1. Hf$_{2}$CN (space group I4$_{1}$/amd, #141), (101) surface plane, slab thickness = 8.1 Å: r2SCAN meta-GGA mean nearest-neighbour (NN) spacing 2.150 angstrom, film thickness measured between the outermost atomic centers 6.976 angstrom, separation of the closest pair of atoms 2.074 angstrom
2. La6GaSb2, (10-10) film, about 15 Å thick (on the ordered crystal's own axes), with Ce for the outermost La: GGA-PBEsol mean nearest-neighbour (NN) spacing 3.156 angstrom, z$_{max}$ − z$_{min}$ of the atomic positions 12.80 angstrom, first-neighbor distance from a substitutional site to the film's host atoms 3.125 angstrom
3. Rb$_{2}$HOCl (space group P2$_{1}$/m, #11), (010) surface plane, slab thickness = 8.8 Å: GGA-PBEsol surface energy γ 0.22 J/m²
4. Mg$_{4}$In$_{4}$Sn (space group I4/mmm, #139), (001) surface plane, slab thickness = 8.8 Å: PBEsol+D3(BJ) WF 3.91 eV